DFT results

1. AuInPd4 in No. 12: PBEsol bulk modulus B 179 GPa
2. CdIn5La in No. 123: SevenNet-0 (machine-learned potential) bulk modulus B 38 GPa
3. Ag7Au in No. 12: EAM (force field) bulk modulus B 105 GPa
4. Pd6CuAl2 in Fmmm: PBEsol bulk modulus B 184 GPa
5. HgPb3Sn2Te6 in No. 12: MACE-MPA-0 (machine-learned potential) bulk modulus B 36 GPa
6. AlAu6Ru in No. 123: MACE-MPA-0 (machine-learned potential) (remark: doubtful: it relaxed to a cell whose proportions differ from the given one's by over 8%) bulk modulus B 135 GPa
7. AlFe7N2 in No. 123: PET-OMat-S (machine-learned potential) bulk modulus B 138 GPa
8. AlCs2H5 in No. 123: SevenNet-l3i5 (machine-learned potential) bulk modulus B 17 GPa
9. FeIrTi2 in No. 123: PBEsol bulk modulus B 218 GPa
10. AgLa3Mg3Pt2 in No. 189: PET-OMat-S (machine-learned potential) bulk modulus B 59 GPa
11. GeO3Zr in No. 160: r2SCAN bulk modulus B 118 GPa
12. HfNTi2 in No. 65: SevenNet-l3i5 (machine-learned potential) bulk modulus B 114 GPa
13. Cu2In3Ti3 in No. 189: SevenNet-0 (machine-learned potential) bulk modulus B 95 GPa
14. Co3IrMo4Rh8 in No. 8: MACE-MPA-0 (machine-learned potential) bulk modulus B 289 GPa
15. Bi2ClS4Y in No. 12: PBEsol bulk modulus B 53 GPa
16. Cu2GaGe3Sr2 in No. 38: PET-OMAD-S (machine-learned potential) bulk modulus B 60 GPa